Simulation summary

| Compound | System | Theory | Remark | Result |
|---|---|---|---|---|
| tetragonal P42/nmc Hf$_{0.5}$Zr$_{0.5}$O$_{2}$ with Sc substituting 12.5% of the cation sites and charge-compensating vacancies on 3.12% of the O sites | epitaxially strained to the (111) plane of the polar phase at 0% biaxial strain, in its own lowest-energy orientation, single Hf$_{14}$Zr$_{14}$Sc$_{4}$O$_{62}$ SQS | DFT-PBEsol | the same calculation in r2SCAN+rVV10 missed its lab check | mean static permittivity (at fixed strain) 49.8; static permittivity normal to the film (at fixed strain, with its fourfold axis at about 55° to the film's normal) 38.8; lowest principal static permittivity (at fixed strain) 21.4; middle principal static permittivity (at fixed strain) 51.9; highest principal static permittivity (at fixed strain) 76.1 |
| tetragonal P42/nmc ZrO$_{2}$ with Ca substituting 3.12% of the cation sites and charge-compensating vacancies on 1.56% of the O sites | epitaxially strained to the (111) plane of the polar phase at -1% biaxial strain, in its own lowest-energy orientation, single Zr$_{31}$CaO$_{63}$ SQS | DFT-PBEsol | the same calculation in r2SCAN+rVV10 missed its lab check | mean static permittivity (at fixed strain) 50.5; static permittivity normal to the film (at fixed strain, with its fourfold axis at about 55° to the film's normal) 61.3; lowest principal static permittivity (at fixed strain) 21.2; middle principal static permittivity (at fixed strain) 50.1; highest principal static permittivity (at fixed strain) 80.2 |
| monoclinic ZrO$_{2}$, space group P21/c, doped with lanthanum (6.25% of cation sites) and containing 1.56% compensating oxygen vacancies | epitaxially strained to the (001) plane of the polar phase at +1% biaxial strain, in its own lowest-energy orientation, single Zr$_{30}$La$_{2}$O$_{63}$ SQS | DFT-PBEsol | not checked against measurements | mean static permittivity (at fixed strain) 22.2; static permittivity normal to the film (at fixed strain, with its long axis along the film's normal and its twofold axis in the film's plane) 18.4; mean optical permittivity 5.30; lowest principal static permittivity (at fixed strain) 18.2; middle principal static permittivity (at fixed strain) 24.0; highest principal static permittivity (at fixed strain) 24.5 |
| polar orthorhombic (Pca21) HfO$_{2}$ with Ca on 6.25% of the cation sites and Mo on 6.25% of the cation sites | relaxed lattice parameters and positions (zero stress), one Hf$_{28}$Ca$_{2}$Mo$_{2}$O$_{64}$ SQS, no configurational averaging | DFT-PBEsol | - | mean static permittivity (at fixed strain) 25.0; static permittivity along the long axis a (at fixed strain) 21.9; static permittivity along b (at fixed strain) 27.5; static permittivity along the polar axis c (at fixed strain) 25.6 |